First-principles data

At the HSE06 (partly with r2SCAN force constants) + T-matrix and Boltzmann transport level, a substitutional Ti atom in germanium (neutral, 1e20 defects/cm³) (remark: the same calculation in r2SCAN missed its lab check; from a small supercell, whose images affect the defect strongly) shows a κph at T = 200 K of 50.2 W/m·K, a κph at T = 400 K of 29.2 W/m·K and a κph at T = 600 K of 20.8 W/m·K. According to r2SCAN meta-GGA, an O atom (bonded to 1 In, 1 Ga and 1 Zn; to 2 In, 1 Ga and 1 Zn without the defect; 2.54 Å from the defect) at an O vacancy holding two H (charge +2; as one H on metal and a hydroxyl; the missing O was bonded to 2 In and 1 Zn; nearest metals In at 2.0 Å, In at 2.3 Å, Zn at 2.7 Å, Ga at 3.4 Å and Ga at 3.6 Å) in glassy InGaZnO₄ (remark: not checked against measurements; a learned potential made the glass; the structure isn't a minimum in HSE06; without the cell's charged background, about 0.2 eV higher per unit of positive charge; with the core hole its sign may differ) has an O 1s XPS binding energy shift (initial-state approximation) referenced to the mean of all O sites in the defect-free film of 0.18 eV and an initial-state oxygen 1s core-electron binding energy minus that of the same atom without the defect of 0.01 eV. At the r2SCAN meta-GGA level, the Si dangling bond with one Ge, one O and one Si neighbour near the interface of HfO₂/SiO₂ on (001)-oriented Si₀.₇₅Ge₀.₂₅ strained to Si (0.6 Å into the Si0.75Ge0.25 from interface 1, the upper (001) face of Si0.75Ge0.25 against SiO2, total charge 0, reaction: Si• + NH3 → Si-NH2 + H) (remark: one path at one site in one model; the bonds that change differ from those named; the released atom ends up bonded, not free; the products have a lower arrangement; only H's modes are counted; not checked against measurements) shows a zero-point vibrational energy (ZPVE) correction to the forward barrier height, with H of -0.228 eV, a zero-point energy contribution to the forward reaction barrier for deuterium of -0.161 eV, a ΔZPE of the reverse barrier with hydrogen of -0.075 eV, a zero-point vibrational energy correction to the reverse activation barrier, deuterium isotope of -0.053 eV, a ZPE correction to ΔE_rxn with ordinary hydrogen (protium) of -0.153 eV and a ZPE(final state) − ZPE(initial state), D isotope of -0.109 eV. At the transition-state theory on HSE06-D3(BJ)//r2SCAN+rVV10 level, the reaction [C6H6N]* + Mo(C6H6)2 → [C6H6N]Mo(C6H6)* + C6H6 at a full inhibitor layer of aniline (bound by aniline + OH* → C6H6N* + H2O; 4.5 per nm²), less one molecule per cell, on amorphous Al₂O₃ surface with an OH density of 7.2 nm⁻² (1.11 nm² cell, gas at 10 Pa) (remark: not checked against measurements; from a constrained structure, not a true saddle; one patch of a glass that a learned potential made; the slab has a lower form; the true top may be higher; with estimated vibrations) shows an Arrhenius activation energy of the reaction from the adsorbed state at 250 °C of 2.68 eV and a log10 k_fwd (k_fwd in s⁻¹, adsorbed reactant) at 250 °C of -12.3. According to DFT (PBEsol), P-for-Ni substitution at the CSL interface of NiAl(110) and WC-type TaN(0001) (Ta-terminated) (one solute atom per 1.51 nm², matched at 13:20 surface cells, rotated by 16.1°, TaN strained by 1.5% and -0.6%) (remark: the same calculation in r2SCAN missed its lab check; an idealized interface, with no sites tried inside the TaN; the conductor would break within itself first) has a Rice-Wang change in cleavage work per impurity atom (negative when embrittling), impurity left on the NiAl side of the cleaved interface of 0.23 eV. According to HISS, a Si dangling bond (backed by three Si, a centre of the Pb family) with added H near the interface of SiO₂ on Si₀.₇₅Ge₀.₂₅(110) pseudomorphic to Si (1.0 Å into the Si0.75Ge0.25 from interface 1) (remark: one site in one model; a lower structure may be missing; the same calculation in HSE06 missed its lab check) has an energy required to remove the H atom to a free neutral atom at fixed defect charge 0 of 3.49 eV, a binding energy (BE) relative to gas-phase atomic H (EF − E_VBM = 0 in Si₀.₇₅Ge₀.₂₅, positive means bound) of 3.49 eV, an Eb vs. free H atom (EF = Ev + Eg/2 in Si₀.₇₅Ge₀.₂₅, > 0 if bound) of 3.49 eV and an energy cost of removing the bound H as a free atom with EF at the conduction band edge of Si₀.₇₅Ge₀.₂₅ of 3.30 eV. According to r2SCAN+rVV10, the reaction Si-O + H2O → Si-OH + H-O of one molecule with one Si-O bond in 7 at.% F-doped silica glass (SiOF) modeled as Si₃₆F₈O₆₈ (at one 1.62 Å bond picked as typical, with the attacked Si bonded to 4 O, and the leaving O to 2 Si at an angle of 150° to the bond, in the product) (remark: the glass is a bond-switching model) has an attacked-Si Bader charge of 3.27 e, a net Bader charge on the departing O of -1.49 e, a net Bader charge on the reacting molecule's O of -1.46 e and a Bader charge of the transferred hydrogen of 0.68 e. At the ωB97M-V/SMD//B3LYP-D4 with no outer waters level, the aqueous conversion of [ScF(OH)(H2O)4]⁺ (octahedral, singlet) to [ScF(OH)(H2O)5]⁺ (pentagonal bipyramidal, singlet) (balanced by liquid water) (remark: not checked against measurements) shows a standard Gibbs energy difference (products − reactants) at 25 °C of 18.9 kJ/mol. According to PBE0-D3(BJ), gaseous [BaCl2]2 has a permanent dipole moment of 12.82 D, a HOMO energy, E_HOMO of -7.16 eV, a calculated E_gap (HOMO-LUMO) of 5.38 eV, a zero-point vibrational correction of 9.9 kJ/mol, a standard molar entropy S°_m(298 K) of 455 J/(mol K) and a harmonic wavenumber of the strongest infrared band of 216 cm⁻¹. At the PBEsol (partly with r2SCAN force constants) + T-matrix and Boltzmann transport level, a Fe atom occupying an In lattice site in bixbyite indium oxide (Ia-3, No. 206) (S6-symmetric In site, neutral, 5 unpaired electrons, 1e20 defects/cm³) (remark: the same calculation in r2SCAN missed its lab check; leaves out scattering by the defect's spin or reorientation) shows a mode-averaged phonon scattering rate at 0.5 THz due solely to defect-induced mass disorder of 0.0044 ns⁻¹, a mode-averaged phonon scattering rate at 1 THz due solely to defect-induced mass disorder of 0.069 ns⁻¹, a mode-averaged phonon scattering rate at 1.5 THz due solely to defect-induced mass disorder of 0.35 ns⁻¹, a mode-averaged phonon scattering rate at 2 THz due solely to defect-induced mass disorder of 1.2 ns⁻¹, a mode-averaged phonon scattering rate at 3 THz due solely to defect-induced mass disorder of 11 ns⁻¹ and a mode-averaged phonon scattering rate at 4 THz due solely to defect-induced mass disorder of 24 ns⁻¹. According to r2SCAN meta-GGA, a Zn atom (bonded to 5 O; 3.41 Å from the defect) at an O vacancy (charge 0; the missing O was bonded to 2 In and 2 Zn; nearest metals Zn at 1.7 Å, In at 2.2 Å, In at 2.6 Å, Zn at 3.0 Å and Ga at 3.1 Å) in a-InGaZnO (In:Ga:Zn = 1:1:2) (remark: such values missed their lab check; a learned potential made the glass) has a nuclear quadrupole coupling constant C_Q of ⁶⁷Zn of 29.5 MHz and a quadrupolar asymmetry parameter ηQ of 0.78. According to r2SCAN + dilute-defect thermodynamics, trigonal Pd₂Al₃ (P-3m1, No. 164) (0.2 at.% excess Pd) (remark: this method missed its lab check on diffusion in compounds; a lower path may exist) has an effective diffusion activation energy, Pd vacancy mechanism, c direction, 300 °C, including vacancy formation and migration of 4.11 eV, an effective activation energy for diffusion along c via the Al antisite-vacancy pair at 300 °C (formation + migration) of 5.69 eV, an effective activation energy for diffusion along c via the Pd antisite-vacancy pair at 300 °C (formation + migration) of 3.94 eV, a Q_eff for c-axis diffusion via divacancies at 300 °C, E_f + Em of 4.57 eV and an Ea,eff for Pd_i-mediated diffusion along [001] at 300 °C (formation + migration) of 4.66 eV. At the LAK on r2SCAN geometries level, germanium (space group Fd-3m) with a substitutional gallium concentration of 1.4×10²¹ atoms/cm³ (3.12 at.%) (periodic array of neutral dopants, at the undoped r2SCAN lattice, no spin-orbit coupling, conduction band edge taken at L) (remark: not checked against measurements) shows an energy of the zone-centre electron valley measured from the conduction-band edge, without doping of 0.032 eV, a doping-induced shift of the Γ valley relative to the conduction band edge of 0.013 eV, an energy of the Δ valley (0.81 of the way from Γ to X) above the conduction band minimum in the undoped host of 0.301 eV and a (EΔ − Ec)_doped − (EΔ − Ec)_undoped for the conduction valley at k = 0.81 ΓX of -0.020 eV. At the HSE06 + one-dimensional multiphonon theory level, a Cu atom occupying a Hf lattice site in monoclinic hafnium oxide (P2₁/c, No. 14) (net spin 1 μB at charge -2 and 0 μB at charge -3) (remark: other routes probably dominate; such values missed their lab check badly, and real capture can be far faster) shows a σn (direct multiphonon, 300 K, q = -2) of 5e-22 cm², a σn (direct multiphonon, 150 K, q = -2) of 3.4e-23 cm², a σn (direct multiphonon, 450 K, q = -2) of 1.7e-21 cm², an electron capture coefficient Cn at room temperature by direct multiphonon capture, initial charge state -2 of 4.7e-15 cm³/s and a thermal activation energy of σn near 300 K, electron capture at q = -2 of 0.09 eV. At the transition-state theory on r2SCAN+rVV10 level, the reaction Ru(EtCp)2 → C14H17Ru* + H* (by C-H scission; Ru(EtCp)2 = bis(ethylcyclopentadienyl)ruthenium) at a full inhibitor layer of butanal (bound by butanal → C4H7O* + ½ H2; 4.0 per nm²) on W(110) (clean surface) (1.48 nm² cell, gas at 10 Pa) (remark: not checked against measurements; with estimated vibrations) shows an Arrhenius activation energy of the reaction from the adsorbed state at 250 °C of 1.82 eV, a log10 of the forward prefactor in s⁻¹ at 250 °C, with the adsorbed state as the initial state of 12.6, a log10 k_fwd (k_fwd in s⁻¹, adsorbed reactant) at 250 °C of -4.9, a log10 of the backward rate constant (s⁻¹) at 250 °C of 5.2 and a log10 of the reactive sticking probability at 250 °C of -17.7. According to DD-RSH-CAM, Cr on C's site in 4H-SiC (P63mc) (on the 2a site with 4 Si neighbours at a mean 1.89 Å) (remark: this method missed its lab check on levels) has a zero-phonon line for electron capture in charge state +2 of 2.28 eV, an E_rel (e⁻ capture at q = +2) of 0.59 eV, a mean phonon energy ħω for electron capture at q = +2 of 60 meV, a Huang–Rhys factor S (lower bound, electron capture, q = +2) of 9.7, a configuration-coordinate crossing-point barrier for electron capture by the +2 charge state of 1.23 eV and an emission peak energy for radiative electron capture in charge state +2 of 1.70 eV.